Computed values

silicon (001) (clean, 2x1 reconstruction), band of the P-H stretch of PH2 bonded to Si (2 modes per cell) at the reacting site after the step PH3(g) → PH2* + H* (at the two atoms of one dimer (bare Si and bare C)), lateral cell size 2.4 nm²; rev-vdW-DF2 (remark: the product may have lower forms); mean length of the stretching bonds: 1.437 Å
OH-terminated amorphous SiO2 (4.1 OH nm⁻²), band of the O-H stretch of OH bonded to Si (2 modes per cell) at the reacting site before the step O-H* + SiCl4 → O-SiCl3* + HCl, lateral cell size 1.5 nm²; r2SCAN+rVV10 (remark: one small patch, and a learned potential made the glass); mean length of the stretching bonds: 0.959 Å; Cartesian force constant between the bond's two atoms (along the bond): 50.8 eV/Å²
β-Si3N4(0001) with surface densities of 6.0 nm⁻² for NH2 and 6.0 nm⁻² for NH, band of the N-H stretch of weakly hydrogen-bonded NH bonded to two Si (2 modes per cell) at the reacting site before the step Mo(CO)6 → Mo(CO)5* + CO, lateral cell size 1.5 nm²; rev-vdW-DF2; mean length of the stretching bonds: 1.032 Å
dimerized Ge(100) slab (2×1 reconstruction, one terminal H per dimer atom), band of the antisymmetric Hf-N stretch of N bonded to two C and Hf (mixed with the rock of CH3 bonded to N; 2 modes per cell) at the reacting site after the step Ge-H* + Hf(NMe2)4 → Ge-Hf(NMe2)3* + HNMe2, lateral cell size 1.3 nm²; r2SCAN+rVV10 (remark: the product may have lower forms); mean length of the stretching bonds: 2.003 Å; Cartesian force constant between the bond's two atoms (along the bond): 20.5 eV/Å²; share of the named motion in the band: 45 %